gas-phase reaction e + CHF2Br → CHFBr + F⁺ + 2e by CCSD(T)//ωB97X-D3(BJ) => thermochemical reaction threshold ΔE(0 K) 22.34 eV
the gas-phase reaction GaCl2(NiPr2) → GaHCl2 + iPrN=CMe2 by ωB97M(2)//PBE0-D3(BJ) (remark: not checked against measurements) => ΔH‡_298K for a single step 148.1 kJ mol⁻¹
gas-phase ion-pair formation e⁻ + PbMe → Pb⁺ + CH3⁻ + e⁻ by B2GP-PLYP-D3(BJ)//ωB97X-D3(BJ) (remark: not checked against measurements) => thermochemical reaction threshold ΔE(0 K) 8.57 eV
hydrogenated amorphous silicon (a-Si:H) containing 10% hydrogen (H12Si108 supercell), one NO molecule, at one cell's lowest site, centred 2.22 Å from the nearest atom of the undisturbed glass, closest contact N to H 2.40 Å by r²SCAN on r²SCAN+rVV10 geometries (remark: not checked against measurements; a learned potential made the glass; the search can miss sites where the gas takes an electron or reacts; for the intact gas, which may also react with the glass) => solution energy (relative to the free gas, negative if bound) 0.11 eV
W(110) with 0.9 I per nm² on its terrace, etch step *WI2 + *I → WI3(g) (the W is an adatom, and takes I from the terrace), 1.13 nm² cell by rev-vdW-DF2//r²SCAN+rVV10 (remark: not checked against measurements; other bonds change too) => ΔEr for forming the adsorbed products, before they desorb 0.30 eV
free-standing InSe monolayer with As at the Se site by dielectric-dependent range-separated hybrid r²SCAN (remark: such values missed their lab check) => (0/+) level relative to the valence band maximum 0.41 eV, (0/+) level's depth below the conduction band minimum 2.77 eV, Fermi-level position of the +1/0 charge-state transition, with the vacuum level as zero -6.54 eV, (−/0) level relative to the valence band maximum 1.56 eV, (−/0) level's depth below the conduction band minimum 1.61 eV, Fermi-level position of the 0/-1 charge-state transition, with the vacuum level as zero -5.38 eV
ZnGaInO4 [P2/m, No. 10], Ga-site Co (Co_Ga), Ga and Zn ordered in rows, charge +1, spin 3/2, about Cs symmetry, nucleus: Ga with 5 O at 1.86 to 2.14 Å, 3.32 Å from the atom with the most spin, mean of 2 alike by r²SCAN on HSE06 geometries (remark: the ground state is unsure; the isotropic part lacks core polarization; in a test radical the isotropic part was over 25% off the all-electron value) => A_iso(⁶⁹Ga) 5.73 MHz, axial hyperfine coupling constant b of ⁶⁹Ga (with A∥ = a + 2b) 1.29 MHz
t-ZrO2 (001) slab in vacuum (P42/nmc, 12 cation layers), indexed on a 3.6 × 3.6 × 5.2 Å cell, bare by r²SCAN+rVV10 (remark: not checked against measurements) => E_surf (mean of both faces) 1.6 J/m2, energy measured from that of the bulk P21/c monoclinic structure 282.7 meV per cation, parent bulk phase energy with the monoclinic (P21/c) bulk set to zero 60.9 meV per cation, absolute difference in E_vac between the top and bottom surfaces 0.00 eV
nickel on the Al sublattice at the Σ3 (112)[1-10] symmetric tilt grain boundary in RuAl with the CsCl structure, 4.59 solute atoms per nm² by LAK + Landauer transport (remark: the same calculation in r2SCAN missed its lab check on pure metals' clean boundaries; a lower, rearranged form isn't counted; the solute changed the boundary's structure; may not be converged) => impurity-induced excess boundary resistance (resistance × area) 0.742 fΩ m², RA 1.44 fΩ m², 1 − T̄ (T̄ = mean electron transmission probability) 66.3 %, Landauer–Büttiker conductance per unit area 0.4605 ×10¹⁵ S/m²
non-crystalline In2O3, In atom (with a share of the trapped electrons; neighbours O at 2.14, 2.15, 2.17, 2.18 and 2.27 Å; nearest metal In at 3.12 Å; 2.39 Å from the defect) at an O vacancy (charge 0; the missing O was bonded to 3 In; nearest metals In at 1.9 Å, In at 2.4 Å, In at 3.1 Å, In at 3.7 Å and In at 3.8 Å) by r2SCAN (remark: such values missed their lab check, which had only other elements; a learned potential made the glass; the structure isn't a minimum in HSE06; it may ionize in a larger cell; includes a lasting rearrangement of the glass) => quadrupole coupling constant C_Q of ¹¹⁵In 180 MHz, EFG tensor asymmetry 0.84
the reaction C6H6* → cyclo[CCHCHCHCHCH]* + H* on Ir(211) by optB88-vdW//rev-vdW-DF2 (remark: the same calculation in rev-vdW-DF2 missed its lab check) => forward barrier Ea,fwd, referenced to the adsorbed reactant 1.35 eV, apparent activation barrier, referenced to the gas-phase reactant -1.12 eV
gaseous CrO2(OH), name: hydroxodioxochromium by ωB97M-V//ωB97X-D3(BJ) => Cr 3d AO contribution to the ionized MO (vertical ionization) 66 %, O 2p AO contribution to the ionized MO (vertical ionization) 22 %, Cr 4s AO contribution to the ionized MO (vertical ionization) 8 %, RMS radius of the vertically ionized orbital 1.1 Å
the reaction CHOH* → COH* + H* on Si-terminated NbSi2(10-12) by optB88-vdW//rev-vdW-DF2 (remark: not checked against measurements; the surface itself rearranges) => reaction energy relative to isolated adsorbed species, without coadsorbate interactions 0.03 eV
amorphous In-Ga-Zn oxide (In:Ga:Zn = 3:1:1), 42 In atoms, defect-free, quenched sample 1 by r2SCAN (remark: not checked against measurements; a learned potential made the glass) => SD over atoms of the In 1s chemical shift (initial state) 0.26 eV, most negative initial-state In 1s XPS chemical shift from the mean binding energy -0.55 eV, highest initial-state In 1s core-level shift (CLS) with respect to the atoms' mean binding energy 0.60 eV
amorphous 3:1:2 indium-gallium-zinc oxide, O atom (bonded to 1 In and 3 Zn; 2.60 Å from the defect) at an O vacancy (charge +2; the missing O was bonded to 2 In and 2 Zn; nearest metals Zn at 1.9 Å, In at 2.2 Å, In at 2.3 Å, Zn at 2.5 Å and In at 3.6 Å) by r2SCAN (remark: such values missed their lab check; a learned potential made the glass) => C_Q (e²qQ/h) of ¹⁷O -1.91 MHz, EFG tensor asymmetry 0.73
dissociation of adsorbed SiH2Cl into adsorbed SiH2 and Cl on Cu(111) by harmonic transition-state theory on RPBE//rev-vdW-DF2 => log₁₀ of the forward rate constant kf (s⁻¹) at 200 °C 7.2, log₁₀ of the forward rate constant kf (s⁻¹) at 300 °C 8.1, log₁₀ of the forward rate constant kf (s⁻¹) at 400 °C 8.7, 300 °C reverse rate constant per site at unit coverages, log10(k/s⁻¹) 10.3